DFT results

monoclinic AlNbO<sub>4</sub>, T = 600 K; DFT (r2SCAN); frequency at which the normalised accumulated lattice thermal conductivity for 100 nm crystallites reaches 50%: 105 cm⁻¹; frequency at which the normalised accumulated lattice thermal conductivity for 100 nm crystallites reaches 90%: 368 cm⁻¹
BaCr<sub>2</sub>S<sub>4</sub> [Pmmn], T = 300 K; DFT (r2SCAN); κ<sub>L</sub> along a: 7.2 W/(m·K); lattice thermal conductivity along the b axis: 3.1 W/(m·K); κ<sub>lat</sub> (c axis): 7.6 W/(m·K)
O<sub>3</sub>RuSr [P6<sub>3</sub>mc]; PBEsol+U (remark: has imaginary modes); ε<sub>inf</sub>: 7.62; optical index n: 2.76; double refraction: 1.613; sub-gap reflectivity R: 0.219; electronic polarizability α<sub>e</sub>: 11.2 Å³ per formula unit; highest longitudinal-optic (LO) polar mode frequency: 695 cm⁻¹
Ni2In3 [P-3m1], at 300 K; DFT (r2SCAN); third-order anharmonic force in classically sampled thermal configurations as a percent of the harmonic force: 19; 4ph percentage of the scattering rate of heat-carrying modes: 7; 100 × κ<sub>C</sub>/(κ<sub>P</sub> + κ<sub>C</sub>): 5
monoclinic Ga<sub>2</sub>Se<sub>3</sub>; DFT (r2SCAN); electron–LO-phonon coupling constant α<sub>e</sub>: 0.488; electron polaron binding energy: 13 meV; electron-polaron mass m<sub>pol</sub>: 0.20 mₑ; Fröhlich α (holes): 0.930; stabilisation energy of the hole polaron: 25 meV; mean longitudinal optical phonon energy: 26 meV
Al<sub>2</sub>CaGe<sub>2</sub>O<sub>8</sub> [P-3], p-type transport; HSE06 + spin-orbit coupling (remark: The holes are so heavy that they may hop rather than move in bands, which the calculation assumes); thermopower at 600 K for a doping level of 1e+18 cm⁻³: 818 μV K⁻¹; thermopower at 600 K for a doping level of 1e+19 cm⁻³: 620 μV K⁻¹; thermopower at 600 K for a doping level of 1e+20 cm⁻³: 422 μV K⁻¹; thermopower at 600 K for a doping level of 1e+21 cm⁻³: 222 μV K⁻¹
GeTe [Pnma], conduction electrons; HSE06 + spin-orbit coupling; (PF/τ)_max (300 K): 10 ×10¹⁰ W/(m K² s); (PF/τ)_max (600 K): 30 ×10¹⁰ W/(m K² s); (PF/τ)_max (900 K): 57 ×10¹⁰ W/(m K² s)
reidite (ZrSiO4) [I41/a]; DFT (r2SCAN); specific heat capacity at constant volume c<sub>V</sub> (T = 298 K): 0.534 kJ/(kg K)
AlCu<sub>2</sub>InSe<sub>4</sub> [I-42m]; DFT (r2SCAN); Cu root mean square displacement (1D RMSD) at 0 K: 0.055 Å; In root mean square displacement (1D RMSD) at 0 K: 0.042 Å; Al root mean square displacement (1D RMSD) at 0 K: 0.052 Å; Se root mean square displacement (1D RMSD) at 0 K: 0.043 Å
CuAl2-type FeSn<sub>2</sub>, T = 300 K; DFT (r2SCAN); third-order anharmonic force in classically sampled thermal configurations as a percent of the harmonic force: 17; 4ph percentage of the scattering rate of heat-carrying modes: 8; 100 × κ<sub>C</sub>/(κ<sub>P</sub> + κ<sub>C</sub>): 2
ZnAlON [Pmc21]; DFT (r2SCAN); C<sub>11</sub>: 309 GPa; C<sub>12</sub>: 118 GPa; C<sub>13</sub>: 96.4 GPa; C<sub>22</sub>: 275 GPa; C<sub>23</sub>: 117 GPa; C<sub>33</sub>: 307 GPa
stannite Cu<sub>2</sub>GeS<sub>4</sub>Zn, p-type transport; HSE06 + spin-orbit coupling; (PF/τ)_max (300 K): 12 ×10¹⁰ W/(m K² s); (PF/τ)_max (600 K): 41 ×10¹⁰ W/(m K² s); (PF/τ)_max (900 K): 74 ×10¹⁰ W/(m K² s)
Cu<sub>2</sub>GaInO<sub>4</sub> [P-3m1], T = 600 K; DFT (r2SCAN); grain-interior phonon thermal conductivity parallel to a at 100 nm grain size: 3.4 W/(m·K); lattice thermal conductivity along the b axis within a single 100 nm grain: 3.4 W/(m·K); lattice thermal conductivity along the c axis within a single 100 nm grain: 6.1 W/(m·K)
Ge<sub>3</sub>N<sub>4</sub> [I-43d]; DFT (r2SCAN); maximum squared thickness-shear coupling factor: 0.4 %; maximum e<sub>31</sub>,f: 0.24 C m⁻²; maximum harvesting FOM (e<sub>31</sub>,f)²/(ε_0ε_r): 0.6 GPa
cubic Mg<sub>2</sub>Sn; r2SCAN + spin-orbit coupling (remark: The undoped crystal's own electrons and holes change the coefficient by 10 μV/K or more up to 10¹⁹ per cm³ at 300 K, up to 10²⁰ at 600 K and up to 10²⁰ at 900 K, and the second set's often at heavier doping and lower temperature too. Those values, of which some even have their sign reversed, hang on the gap, and on giving electrons and holes the same relaxation time. r2SCAN usually makes a gap too narrow. HSE06 gives these bands a gap of 0.03 eV); undoped conductivity σ divided by scattering time τ at room temperature: 0.89 ×10¹⁸ per Ω m s; undoped conductivity σ divided by scattering time τ at 600 K: 3.8 ×10¹⁸ per Ω m s; undoped conductivity σ divided by scattering time τ at 900 K: 8.7 ×10¹⁸ per Ω m s
CuO<sub>6</sub>Se<sub>2</sub>Sr [C2/c], T = 600 K; DFT (r2SCAN); κ<sub>L</sub> along a: 1.1 W/(m·K); lattice thermal conductivity along the b axis: 2.0 W/(m·K); κ<sub>lat</sub> (c axis): 1.6 W/(m·K)
H<sub>6</sub>RuYb<sub>2</sub> [Fm-3m]; DFT (r2SCAN); Yb root mean square displacement (1D RMSD) at 0 K: 0.035 Å; Ru root mean square displacement (1D RMSD) at 0 K: 0.034 Å; H root mean square displacement (1D RMSD) at 0 K: 0.140 Å
Au<sub>2</sub>CaF<sub>8</sub> [I422], T = 600 K; DFT (r2SCAN); frequency at 50% cumulative lattice thermal conductivity: 37 cm⁻¹; frequency at 90% cumulative lattice thermal conductivity: 124 cm⁻¹
Ba<sub>3</sub>InLaSe<sub>6</sub> [R-3c], T = 600 K; r2SCAN+rVV10; phononic part of the thermal conductivity: 0.74 W/(m·K); isotopically pure lattice thermal conductivity: 0.74 W/(m·K); κ<sub>lat</sub> (grain size 100 nm): 0.66 W/(m·K); lattice contribution to the thermal diffusivity: 0.55 mm²/s; C<sub>V</sub>: 1.35 MJ/(m³ K); heat-capacity-weighted anharmonic linewidth (% of frequency): 5.0
antiperovskite InLa<sub>3</sub>N [Pm-3m]; DFT (r2SCAN); ħω_ph at 50% of cumulative ρ(77 K): 11 meV
CaS<sub>7</sub>Y<sub>4</sub> [Cm]; DFT (r2SCAN); specific heat capacity at constant volume c<sub>V</sub> (T = 298 K): 0.444 kJ/(kg K)
AlBLi<sub>2</sub>O<sub>4</sub> [P2<sub>1</sub>/c]; DFT (r2SCAN); electron–LO-phonon coupling constant α<sub>e</sub>: 2.18; electron polaron binding energy: 196 meV; electron-polaron mass m<sub>pol</sub>: 0.88 mₑ; mean longitudinal optical phonon energy: 87 meV
YMgAlS4 [Imma], at 300 K; DFT (r2SCAN); frequency at which the normalised accumulated lattice thermal conductivity for 100 nm crystallites reaches 50%: 70 cm⁻¹; frequency at which the normalised accumulated lattice thermal conductivity for 100 nm crystallites reaches 90%: 196 cm⁻¹
Hg<sub>2</sub>NpO<sub>4</sub> [P-1], T = 300 K; r2SCAN+rVV10; κ<sub>L</sub> along a: 4.4 W/(m·K); lattice thermal conductivity along the b axis: 1.8 W/(m·K); κ<sub>lat</sub> (c axis): 2.9 W/(m·K)
Ca2LaRuO6 [Pc]; DFT (r2SCAN); Ca root mean square displacement (1D RMSD) at 0 K: 0.048 Å; La root mean square displacement (1D RMSD) at 0 K: 0.035 Å; Ru root mean square displacement (1D RMSD) at 0 K: 0.030 Å; O root mean square displacement (1D RMSD) at 0 K: 0.059 Å
CsVI3 [P63/mmc]; r2SCAN+U+rVV10 and HSE06; band center of the strongest IR absorption: 181 cm⁻¹; IR intensity of the most intense mode: 100 km/mol; ΣI_IR: 252 km/mol; highest longitudinal-optic (LO) polar mode frequency: 213 cm⁻¹
CrO<sub>12</sub>W<sub>3</sub> [P1], conduction electrons; r2SCAN + spin-orbit coupling; thermopower at 600 K for a doping level of 1e+18 cm⁻³: -809 μV K⁻¹; thermopower at 600 K for a doping level of 1e+19 cm⁻³: -611 μV K⁻¹; thermopower at 600 K for a doping level of 1e+20 cm⁻³: -412 μV K⁻¹; thermopower at 600 K for a doping level of 1e+21 cm⁻³: -214 μV K⁻¹
Gd<sub>3</sub>O<sub>7</sub>Ru [Cmc2<sub>1</sub>], T = 300 K; DFT (r2SCAN); third-order anharmonic force in classically sampled thermal configurations as a percent of the harmonic force: 15; 4ph percentage of the scattering rate of heat-carrying modes: 19; 100 × κ<sub>C</sub>/(κ<sub>P</sub> + κ<sub>C</sub>): 25
Cu2MgSiTe4 [I-42m]; r2SCAN and r2SCAN+rVV10 (remark: signs depend on the cell's orientation); electro-optic coefficient r<sub>63</sub>: 5.13 pm/V; electro-optic coefficient r<sub>41</sub>: 4.98 pm/V
IrAsS4 [C2/m], electrons; HSE06 + spin-orbit coupling; thermopower at room temperature for a doping level of 1e+18 cm⁻³: -354 μV K⁻¹; thermopower at room temperature for a doping level of 1e+19 cm⁻³: -170 μV K⁻¹; thermopower at room temperature for a doping level of 1e+20 cm⁻³: -48 μV K⁻¹
As<sub>4</sub>Si<sub>2</sub>Sr<sub>3</sub> [C2/c]; r2SCAN and r2SCAN+rVV10; highest longitudinal-optic (LO) polar mode frequency: 476 cm⁻¹
W3MoTe8 [P-6m2]; r2SCAN + spin-orbit coupling (remark: The undoped crystal's own electrons and holes change the coefficient by 10 μV/K or more up to 10¹⁸ per cm³ at 600 K and up to 10¹⁹ at 900 K, and the second set's often at heavier doping and lower temperature too. Those values hang on the gap, and on giving electrons and holes the same relaxation time. r2SCAN usually makes a gap too narrow); Seebeck coefficient at zero doping and 600 K with 1/τ(E) ∝ DOS(E): 372 μV K⁻¹; Seebeck coefficient at zero doping and 900 K with 1/τ(E) ∝ DOS(E): 246 μV K⁻¹